First-principles data

rock-salt SnSb (space group Fm-3m), r2SCAN structure | PBEsol + Boltzmann transport with a constant relaxation time (remark: the same calculation in r2SCAN missed its lab check on Hall coefficients for a constant mean free path; without dispersion, so weakly bound layers or chains may lie too far apart) | ordinary RH (295 K, B → 0): -1.33 ×10⁻¹⁰ m³/C
LaRu3B2 (space group P6/mmm), geometry optimized at the r²SCAN level | PBEsol + Boltzmann transport with a constant mean free path (remark: the same calculation in r2SCAN missed its lab check) | ordinary low-field Hall coefficient RH for B ∥ a at 295 K (negative for electrons): 1.11 ×10⁻¹⁰ m³/C | initial slope dρ_H/dB of the ordinary Hall resistivity at 295 K for B ∥ c (negative if electron-like): 0.489 ×10⁻¹⁰ m³/C | orientationally averaged weak-field ordinary Hall coefficient at 295 K: 0.902 ×10⁻¹⁰ m³/C
oP10-chromium tetraboride, r2SCAN-relaxed structure, c < a < b | PBEsol + Boltzmann transport with a constant relaxation time (remark: the same calculation in r2SCAN missed its lab check on Hall coefficients for a constant mean free path; so anisotropic that a polycrystal's value can lie far from the mean) | ordinary low-field Hall coefficient RH for B ∥ a at 295 K (negative for electrons): -0.839 ×10⁻¹⁰ m³/C | ordinary RH (B ∥ b, B → 0, 295 K): -17.5 ×10⁻¹⁰ m³/C | initial slope dρ_H/dB of the ordinary Hall resistivity at 295 K for B ∥ c (negative if electron-like): 9.04 ×10⁻¹⁰ m³/C | orientationally averaged weak-field ordinary Hall coefficient at 295 K: -3.11 ×10⁻¹⁰ m³/C
TaB (space group Cmcm), r2SCAN structure, axes c < a < b | LAK + Boltzmann transport with a constant relaxation time (remark: the same calculation in r2SCAN missed its lab check on Hall coefficients for a constant mean free path) | ordinary low-field Hall coefficient RH for B ∥ a at 295 K (negative for electrons): -5.49 ×10⁻¹⁰ m³/C | ordinary RH (B ∥ b, B → 0, 295 K): -5.08 ×10⁻¹⁰ m³/C | initial slope dρ_H/dB of the ordinary Hall resistivity at 295 K for B ∥ c (negative if electron-like): -10.0 ×10⁻¹⁰ m³/C | orientationally averaged weak-field ordinary Hall coefficient at 295 K: -6.87 ×10⁻¹⁰ m³/C
D0a TiCu3, geometry optimized at the r²SCAN level, axis convention a < c < b | HSE06 + Boltzmann transport with a constant relaxation time (remark: the same calculation in r2SCAN missed its lab check on Hall coefficients for a constant mean free path; the mean Hall coefficient's sign depends on the scattering that is assumed; so anisotropic that a polycrystal's value can lie far from the mean) | ordinary low-field Hall coefficient RH for B ∥ a at 295 K (negative for electrons): -1.25 ×10⁻¹⁰ m³/C | ordinary RH (B ∥ b, B → 0, 295 K): -0.589 ×10⁻¹⁰ m³/C | initial slope dρ_H/dB of the ordinary Hall resistivity at 295 K for B ∥ c (negative if electron-like): 0.142 ×10⁻¹⁰ m³/C | orientationally averaged weak-field ordinary Hall coefficient at 295 K: -0.568 ×10⁻¹⁰ m³/C
Ca5Pd6Ge6 (space group Im-3m), geometry optimized at the r²SCAN level | HSE06 + Boltzmann transport with a constant mean free path (remark: the same calculation in r2SCAN missed its lab check; the mean Hall coefficient's sign depends on the scattering that is assumed) | ordinary RH (295 K, B → 0): 4.07 ×10⁻¹⁰ m³/C
ScRu3C (space group Pm-3m), geometry optimized at the r²SCAN level | HSE06 + Boltzmann transport with a constant relaxation time (remark: the same calculation in r2SCAN missed its lab check on Hall coefficients for a constant mean free path) | ordinary RH (295 K, B → 0): 2.36 ×10⁻¹⁰ m³/C
Y3Cu4Ge4 (space group Immm), r2SCAN structure, axes a < b < c | HSE06 + Boltzmann transport with a constant relaxation time (remark: the same calculation in r2SCAN missed its lab check on Hall coefficients for a constant mean free path; so anisotropic that a polycrystal's value can lie far from the mean) | ordinary low-field Hall coefficient RH for B ∥ a at 295 K (negative for electrons): 6.01 ×10⁻¹⁰ m³/C | ordinary RH (B ∥ b, B → 0, 295 K): 2.13 ×10⁻¹⁰ m³/C | initial slope dρ_H/dB of the ordinary Hall resistivity at 295 K for B ∥ c (negative if electron-like): 9.36 ×10⁻¹⁰ m³/C | orientationally averaged weak-field ordinary Hall coefficient at 295 K: 5.83 ×10⁻¹⁰ m³/C
CaNiGa2 (space group Cmcm), r2SCAN structure, axes a < c < b | r2SCAN with spin–orbit coupling + Boltzmann transport with a constant relaxation time (remark: the same calculation in r2SCAN missed its lab check on Hall coefficients for a constant mean free path) | ordinary low-field Hall coefficient RH for B ∥ a at 295 K (negative for electrons): 0.078 ×10⁻¹⁰ m³/C | ordinary RH (B ∥ b, B → 0, 295 K): 2.84 ×10⁻¹⁰ m³/C | initial slope dρ_H/dB of the ordinary Hall resistivity at 295 K for B ∥ c (negative if electron-like): -0.101 ×10⁻¹⁰ m³/C | orientationally averaged weak-field ordinary Hall coefficient at 295 K: 0.940 ×10⁻¹⁰ m³/C
D022-TiGa3 (space group I4/mmm), geometry optimized at the r²SCAN level | LAK + Boltzmann transport with a constant mean free path (remark: the same calculation in r2SCAN missed its lab check; a component's sign depends on the scattering that is assumed) | ordinary low-field Hall coefficient RH for B ∥ a at 295 K (negative for electrons): 2.04 ×10⁻¹⁰ m³/C | initial slope dρ_H/dB of the ordinary Hall resistivity at 295 K for B ∥ c (negative if electron-like): 2.58 ×10⁻¹⁰ m³/C | orientationally averaged weak-field ordinary Hall coefficient at 295 K: 2.22 ×10⁻¹⁰ m³/C
ZrNi2Si2 (space group I4/mmm), geometry optimized at the r²SCAN level | HSE06 + Boltzmann transport with a constant relaxation time (remark: the same calculation in r2SCAN missed its lab check on Hall coefficients for a constant mean free path) | ordinary low-field Hall coefficient RH for B ∥ a at 295 K (negative for electrons): 1.51 ×10⁻¹⁰ m³/C | initial slope dρ_H/dB of the ordinary Hall resistivity at 295 K for B ∥ c (negative if electron-like): 0.408 ×10⁻¹⁰ m³/C | orientationally averaged weak-field ordinary Hall coefficient at 295 K: 1.14 ×10⁻¹⁰ m³/C
CsCl-type MgRh (space group Pm-3m) | r2SCAN + Boltzmann transport with electron-phonon scattering (remark: this method missed its lab check on Hall coefficients for a constant mean free path) | ordinary RH (295 K, B → 0): 1.04 ×10⁻¹⁰ m³/C | Hall mobility limited by electron-phonon scattering at T = 295 K: 25 cm2/V·s